An isolated sheet of 1T-palladium diselenide (space group P-3m1) (2-layer) was studied in rVV10, where its D(E) averaged from about 0.2 eV below to about 0.2 eV above E_F equals 0.463 states/eV per atom. The (110) surface of TiPt2Al (space group P4/mmm) (6.0 Å film) was studied in r2SCAN meta-GGA (remark: doubtful), where its D(E) averaged from about 0.2 eV below to about 0.2 eV above E_F equals 0.784 states/eV per atom. The (100) surface plane of Pd7SnGe2 (space group I4/mmm) (thickness t = 4.0 Å) was studied in HSE06 hybrid DFT (remark: doubtful), where its D(E) averaged from about 0.2 eV below to about 0.2 eV above E_F equals 0.286 states/eV per atom. Within HSE06 hybrid DFT, the (110) surface plane of Ir3Ni (space group P4/mmm) (thickness t = 3.8 Å) is found to have a D(E) averaged from about 0.2 eV below to about 0.2 eV above E_F of 1.119 states/eV per atom. The (001) surface plane of rubidium (space group I4/mmm) (thickness t = 10.7 Å) was studied in HSE06 hybrid DFT (remark: doubtful), where its D(E) averaged from about 0.2 eV below to about 0.2 eV above E_F equals 1.055 states/eV per atom. The (001) surface plane of LiRuO3 (space group Pnma) (thickness t = 7.5 Å) was studied in GGA-PBEsol, where its D(E) averaged from about 0.2 eV below to about 0.2 eV above E_F equals 0.406 states/eV per atom. Within r2SCAN meta-GGA, the (100) surface plane of Pd5Au (space group C2/m) (thickness t = 11.3 Å) is found to have a D(E) averaged from about 0.2 eV below to about 0.2 eV above E_F of 1.822 states/eV per atom. Within DFT-LDA, a sheet of Ni2Al2Se5 (space group P-3m1) (1 layer) (remark: not the ground state; doubtful) is found to have a D(E) averaged from about 0.2 eV below to about 0.2 eV above E_F of 0.396 states/eV per atom. The (100) surface plane of Ag4Zn (space group C2/m) (thickness t = 9.5 Å) was studied in vdW-DF3-opt2, where its D(E) averaged from about 0.2 eV below to about 0.2 eV above E_F equals 0.301 states/eV per atom. The (110) surface plane of CrTaC2 (space group P4/mmm) (thickness t = 6.5 Å) was studied in DFT-LDA (remark: doubtful), where its D(E) averaged from about 0.2 eV below to about 0.2 eV above E_F equals 0.845 states/eV per atom, its spin polarisation near the Fermi level equals -1.11 % and its largest local spin magnetic moment μ_spin equals 1.485 μB. The (100) surface of Pd3Sn (space group I4/mmm) (4.1 Å film) was studied in HSE06 hybrid DFT, where its D(E) averaged from about 0.2 eV below to about 0.2 eV above E_F equals 0.335 states/eV per atom. The (100) surface plane of Zr2TaSi2 (space group P4/mbm) (thickness t = 6.8 Å) was studied in HSE06 hybrid DFT, where its D(E) averaged from about 0.2 eV below to about 0.2 eV above E_F equals 0.680 states/eV per atom.